Calculated properties

Crystal & Symmetry & Theory & Absolute deviation of the functional's formation energy E$_f$ from the RPA value [eV atom⁻¹] \\
\hline
tantalum vanadium oxide TaVO$_5$ & P4/n & derived from r2SCAN and from the RPA on formation and cohesion (on r2SCAN's orbitals) & 0.18 \\